DFT results

r²SCAN+rVV10 gives SiMeCl3 adsorbed on Si(100)-(2×1), with one OH and one H on each dimer, and every OH on the same side of the row (coverage 0.85 per nm², intact) (remark: not checked against measurements; the clean slab may have lower forms) an adsorption energy E$_{ads}$ (negative = exothermic) of -0.42 eV.

r²SCAN+rVV10 predicts that benzotriazole adsorbed on bare monoclinic WO3(001) (molecular adsorption, coverage 0.92 nm⁻²) has an adsorption energy E$_{ads}$ (negative = exothermic) of -1.52 eV.

optB88-vdW//rev-vdW-DF2 gives N$_2$O on Ru(0001) (remark: the same calculation in rev-vdW-DF2 missed its lab check; some starts fell apart, so it may be short-lived) an E$_{ads}$ (negative if bound) of -1.22 eV and a ΔE$_{form}$ with NH$_3$, H$_2$O and H$_2$ gases as the energy reference of 3.08 eV.

r²SCAN+rVV10 predicts that InMe3 adsorbed on fluorinated bixbyite Y2O3(111), with 3.1 bridging F per nm² (molecular adsorption, coverage 0.52 nm⁻²) (remark: not checked against measurements) has an adsorption energy E$_{ads}$ (negative = exothermic) of -1.78 eV.

r²SCAN+rVV10 gives MgCp2 adsorbed on fluorinated monoclinic ZrO2(-111), with 18.0 F per nm² (molecular adsorption, coverage 0.75 nm⁻²) (remark: not checked against measurements; partly dissociated, with a bond stretched by over 18%; the surface is metastable, as it has a lower form; a bond of the surface opens) an adsorption energy E$_{ads}$ (negative = exothermic) of -0.99 eV.

r²SCAN+rVV10//rev-vdW-DF2 gives H$_2$O on O-precovered Mo(110) (10.7 O/nm²) (surface cell area 1.12 nm²) (remark: the same calculation in rev-vdW-DF2 missed its lab check on clean surfaces; the layer rearranges into a lower form than its reference) an E$_{ads}$ (negative if bound) of -0.96 eV and a change in adsorbate binding energy from the clean surface (positive = weakened, negative = strengthened) of -0.16 eV.

rev-vdW-DF2//r²SCAN+rVV10 gives trifluoroacetylacetone (enol) adsorbed on α-cristobalite SiO2(101) with 2.4 OSiMe3 and 2.4 OH per nm² (coverage 0.61 per nm², intact) (remark: not checked against measurements; distant slab atoms move, so it may depend on the cell's size; one of several forms of this termination; at best metastable, as a reacted form is lower in r2SCAN+rVV10) an adsorption energy E$_{ads}$ (negative = exothermic) of -0.64 eV.

rev-vdW-DF2 gives P(OEt)3 adsorbed on bare Cu(111) (molecular adsorption, coverage 0.67 nm⁻²) (remark: the same calculation in r2SCAN+rVV10 missed its lab check) an adsorption energy E$_{ads}$ (negative = exothermic) of -1.68 eV.

ωB97M-V//r²SCAN+rVV10 predicts that OH adsorbed on hydroxylated α-Al2O3(0001), with 15.3 bridging OH per nm² (molecular adsorption, coverage 0.73 nm⁻²) (remark: not checked against measurements; at best metastable, as a reacted form is lower in r2SCAN+rVV10) has an adsorption energy E$_{ads}$ (negative = exothermic) of -0.50 eV.

rev-vdW-DF2 gives adsorbed Si$_2$H$_6$ on tetragonal MoSi$_2$(112) (Si termination, 7.3 O/nm² preadsorbed) (surface cell area 1.24 nm²) (remark: this method missed its lab check on clean surfaces; the surface itself rearranges; the layer rearranges into a lower form than its reference; may include a further rebuilding of the surface) an E$_{ads}$ (negative if bound) of -0.52 eV and a change in adsorbate binding energy from the clean surface (positive = weakened, negative = strengthened) of -0.13 eV.

RPBE//rev-vdW-DF2 predicts that C$_2$H$_4$ on the Al/Sc-terminated (111) surface of Al$_3$Sc (remark: the same calculation in rev-vdW-DF2 missed its lab check) has an E$_{ads}$ (negative if bound) of -0.26 eV and a formation energy with CH$_4$(g) and H$_2$(g) as reference states of 2.17 eV.

r²SCAN+rVV10 gives BF3 adsorbed on fluorinated monoclinic HfO2(001), with 7.6 bridging F per nm² (coverage 0.95 per nm², intact) (remark: not checked against measurements; one of several forms of this termination; the surface is metastable, as it has a lower form) an adsorption energy E$_{ads}$ (negative = exothermic) of -1.56 eV.

r²SCAN+rVV10//rev-vdW-DF2 gives CH$_3$CHCH$_2$/Mo$_3$Si(110) (Si-terminated) (remark: the same calculation in rev-vdW-DF2 missed its lab check) an E$_{ads}$ (negative if bound) of -0.82 eV and a formation energy with CH$_4$(g) and H$_2$(g) as reference states of 2.35 eV.

RPBE//rev-vdW-DF2 predicts that HI adsorbed on Al/Ir-terminated IrAl(110) (remark: the same calculation in rev-vdW-DF2 missed its lab check) has an E$_{ads}$ (negative if bound) of -0.10 eV.

RPA+rSE@PBEsol//r²SCAN+rVV10 gives NH3 adsorbed on bare rutile SnO2(110) (coverage 0.78 per nm², intact) (remark: depends on the slab's thickness) an adsorption energy E$_{ads}$ (negative = exothermic) of -1.76 eV.

HSE06-D3//r²SCAN+rVV10 gives atomic O adsorbed on bare Ge(111), with adatoms and rest atoms (2×2) (coverage of 0.60 nm⁻²) (remark: the same calculation in r2SCAN+rVV10 missed its lab check) an adsorption energy E$_{ads}$ (negative = exothermic) of -5.25 eV and a binding energy relative to ½ O$_2$ (negative = more stable than ½ O$_2$) of -2.53 eV.

rev-vdW-DF2 gives SF$_4$(ads) on TiN(111) with NH termination, one NH on every next nitrogen lattice site (molecular adsorption, coverage 1.08 nm⁻²) (remark: not checked against measurements; an idealized termination) an adsorption energy E$_{ads}$ (negative = exothermic) of -0.38 eV.

ωB97M-V//r²SCAN+rVV10 predicts that HNEt2 adsorbed on Si0.5Ge0.5(100)-(2×1), with one H on each dimer atom (coverage 0.82 per nm², intact) (remark: not checked against measurements; one random arrangement of the alloy) has an adsorption energy E$_{ads}$ (negative = exothermic) of -0.46 eV.

r²SCAN+rVV10 predicts that Pt(MeCp)Me3 adsorbed on bare bixbyite In2O3(111) (coverage 0.56 per nm², intact) (remark: not checked against measurements) has an adsorption energy E$_{ads}$ (negative = exothermic) of -1.29 eV.

ωB97M-V//r²SCAN+rVV10 gives HfCl$_4$ precursor or reactant on an unpassivated β-Si$_3$N$_4$(0001) surface (molecular adsorption, coverage 0.67 nm⁻²) (remark: not checked against measurements; partly dissociated, with a bond stretched by over 18%; the surface is metastable, as it has a lower form) an adsorption energy E$_{ads}$ (negative = exothermic) of -6.16 eV.

optB88-vdW//rev-vdW-DF2 gives atomic F adsorbed on Ir(111) precovered with 11.6 F per nm² (1.03 nm² cell) (remark: the same calculation in rev-vdW-DF2 missed its lab check on clean surfaces) an E$_{ads}$ (negative if bound) of -3.50 eV and a change in adsorbate binding energy from the clean surface (positive = weakened, negative = strengthened) of 0.12 eV.

RPBE-D3//r²SCAN+rVV10 gives SiHMe3 adsorbed on bare AlN(10-10) (molecular adsorption, coverage 1.08 nm⁻²) (remark: not checked against measurements; at best metastable, as a reacted form is lower in r2SCAN+rVV10) an adsorption energy E$_{ads}$ (negative = exothermic) of -0.95 eV.

r²SCAN+rVV10 gives NH$_3$ adsorbed on clean tetragonal W$_2$N(001) (β-Mo$_2$N type) (molecular adsorption, coverage 0.68 nm⁻²) (remark: this method missed its lab check; the surface is metastable, as it has a lower form) an adsorption energy E$_{ads}$ (negative = exothermic) of -1.56 eV.

RPBE-D3//r²SCAN+rVV10 gives RuCpEt(CO)2 adsorbed on hydroxylated anatase TiO2(001), with 4.7 terminal OH per nm² (molecular adsorption, coverage 0.78 nm⁻²) (remark: not checked against measurements; the real surface's reconstruction is left out) an adsorption energy E$_{ads}$ (negative = exothermic) of -0.87 eV.